First-principles data

Within DFT-PBEsol, Cl2F2InK (P4/mmm, No. 123) is found to have a static dielectric constant of 11.5. BrCl5Cs2Si (I4mm, No. 107) (fixed Cs2GeCl5Br cell) was studied in DFT (r2SCAN), where its static dielectric constant equals 5.3. Br2Cs2F4Te (I4/mmm, No. 139) was studied in DFT-PBEsol, where its static dielectric constant equals 6.8. Within PBEsol+D3(BJ), Be6OS5 (P31m, No. 157) (+1.6% (0001) biaxial strain, out-of-plane dimension fixed) is found to have a static dielectric constant of 8.0. Within DFT (r2SCAN), CaO3 (Aea2) is found to have a static dielectric constant of 8.8. scheelite LaNbO4 was studied in DFT-PBEsol, where its static dielectric constant equals 18.2. As measured, LaNbO4 (C2/c) has a static permittivity of 20 (ceramic, microwave frequency). Within DFT (r2SCAN), BeGeLi2Se4 (I-4, No. 82) is found to have a static dielectric constant of 7.9. zinc-blende MgTe ((001)-plane biaxial strain: +1.6%) was studied in DFT-PBEsol, where its static dielectric constant equals 8.0. Measurements on unstrained MgTe (β, wurtzite, P63mc) find a static permittivity of 6.1. BaSrPI (R3m) was studied in DFT-PBEsol, where its static dielectric constant equals 12.7. H4K4S3Te (P1, No. 1) was studied in DFT-PBEsol (remark: doubtful), where its static dielectric constant equals 8.1. Within DFT (r2SCAN), Mg3O8V2 (Cmce, No. 64) ((001)-plane biaxial strain: -0.5%) is found to have a static dielectric constant of 8.8. In the lab, unstrained Mg3O8V2 (Cmce) shows a static permittivity of 9.4 (ceramic, microwave frequency). BaO2 (Cmcm) (-2.4% uniaxial strain along [010]) was studied in DFT-PBEsol, where its static dielectric constant equals 8.5. As measured, unstrained BaO2 (C11, I4/mmm) has a static permittivity of 10.7 (at 2 MHz).